gallium aluminum arsenide (Ga$_4$Al$_3$As$_7$) [#8], neutral V$_\text{Al}$ center (site 1 of 3), relative to the pure elements, supercell of 42 atoms / PBEsol+D3(BJ) (remark: doubtful: it includes the strain energy of another functional's geometry) / formation energy: 4.05 eV
NbWS$_3$Te [#156], neutral V$_\text{Te}$ center, +0.8% biaxial strain in the (0001) plane of the ordered structure, 24-atom supercell, referenced to the pure elements / rev-vdW-DF2 / formation energy: 2.09 eV
tantalum niobium nitride (TaNb$_2$N$_3$) [#187], neutral V$_\text{Ta}$ center, relative to the pure elements, supercell of 24 atoms / PBEsol / formation energy: 4.07 eV
Sb2SeTe2 [P1], neutral Sb vacancy (site 6 of 6), 30-atom cell, from the pure elements / PBE+D3(BJ) (remark: doubtful) / formation energy: 1.38 eV
Pb3ZrTi2O9 [Cm], neutral Zr-on-Pb antisite (5-fold site), 30-atom cell, from the pure elements / PET-OMAD-S (machine-learned potential) / formation energy: -2.46 eV
B$_2$AsSb [#115], neutral O$_\text{i}$ center, relative to the pure elements, supercell of 32 atoms / SevenNet-0 (machine-learned potential) / formation energy: -1.18 eV
rutile MgF2 [P42/mnm], neutral F vacancy, 24-atom cell, F-rich / PBE / formation energy: 6.83 eV
niobium vanadium nitride (NbVN$_2$) [#25], neutral N$_\text{i}$ center, relative to the pure elements, supercell of 32 atoms / PBE (remark: doubtful: it includes the strain energy of another functional's geometry) / formation energy: 3.89 eV
nickel disilicide [#225], neutral V$_\text{Si}$ center, in the silicon-rich limit, using a cell of 24 atoms / PET-OMat-S (machine-learned potential) / formation energy: 0.90 eV
InAlCTe [R3m], neutral In vacancy, 28-atom cell, from the pure elements / PBEsol / formation energy: 4.25 eV
Mg2Sn2As3 [R3m], neutral Mg vacancy (3-fold site), 28-atom cell, from the pure elements / PW91 (remark: doubtful: it includes the strain energy of another functional's geometry) / formation energy: 1.20 eV
Na2PtC2 [P-3m1], neutral Na interstitial, 30-atom cell, from the pure elements / MACE-MPA-0 (machine-learned potential) / formation energy: 0.13 eV
ordered Mg$_{0.5}$Zn$_{0.5}$O [#160], neutral O$_\text{i}$ center, relative to the pure elements, supercell of 28 atoms / LDA (remark: doubtful: it includes the strain energy of another functional's geometry) / formation energy: 0.89 eV
β-Ge3N4 [P63/m], neutral Ge vacancy, 28-atom cell, Ge-rich / PET-OMat-S (machine-learned potential) / formation energy: 8.87 eV
ordered ZnS$_{0.5}$Se$_{0.5}$ [#156], neutral V$_\text{S}$ center (site 2 of 3), relative to the pure elements, supercell of 36 atoms / LDA (remark: doubtful: it includes the strain energy of another functional's geometry) / formation energy: 4.16 eV
ordered Sn$_{0.2}$Si$_{0.8}$C [#160], neutral C$_\text{Si}$ center (site 4 of 4), relative to the pure elements, supercell of 30 atoms / r2SCAN (remark: doubtful: it includes the strain energy of another functional's geometry) / formation energy: 4.41 eV
ordered AlP$_{0.25}$As$_{0.75}$ [#25], neutral As$_\text{Al}$ center (next to 2 As and 2 P), relative to the pure elements, supercell of 32 atoms / r2SCAN / formation energy: 2.83 eV
ordered SnS₀.₂₅Se₀.₂₅Te₀.₅ [P2/m, No. 10], neutral sulfur-on-tellurium antisite defect (STe) (site 1 of 2), -1.5% biaxial strain in the (001) plane of the ordered structure, 32-atom supercell, referenced to the pure elements / PBE / formation energy: -0.19 eV
TaNbRu6 [P4/mmm], neutral Ru vacancy (next to 4 Nb and 8 Ru), 32-atom cell, from the pure elements / rev-vdW-DF2 (remark: doubtful: it includes the strain energy of another functional's geometry) / formation energy: 2.36 eV
ordered Ge$_{0.25}$Si$_{0.75}$ [#148], neutral V$_\text{Si}$ center, in the germanium-rich limit, using a cell of 32 atoms / PBEsol (remark: doubtful: it includes the strain energy of another functional's geometry) / formation energy: 1.79 eV
Mg2GeSiN4 [P21], neutral Mg vacancy (site 1 of 2), 32-atom cell, from the pure elements / PET-OMat-S (machine-learned potential) / formation energy: 6.00 eV
ferroelectric lithium metatantalate, neutral V$_\text{O}$ center, relative to the pure elements, supercell of 40 atoms / PBEsol / formation energy: 6.60 eV
vanadium tantalum carbide (VTaC$_2$) [#123], neutral Vac$_\text{V}$ center, relative to the pure elements, supercell of 32 atoms / rSCAN (remark: doubtful: it includes the strain energy of another functional's geometry) / formation energy: 4.03 eV
GaAl$_3$As$_3$Sb [#160], neutral As$_\text{Al}$ center, relative to the pure elements, supercell of 32 atoms / PET-MAD-S 1.6 (machine-learned potential) / formation energy: 2.15 eV